Compound & Space group & System & Theory & Electron effective mass [m0] & measured \\
\hline
rhombohedral InZnScO4 & R3m & - & LDA & 0.26 & - \\
monoclinic KCsGe2Br6 & Pm & -1% uniaxial strain along [100] & rev-vdW-DF2 & 0.57 & - \\
β-trisilicon tetranitride & - & +2% biaxial strain in the (10-10) plane, other dimensions held & GFN1-xTB (tight binding) & 1.32 & Si3N4 (amorphous): electron mass = 0.5 m_e (film, approximate value) \\
trigonal SnSi5C6 & P31m & - & PBE & 0.40 & - \\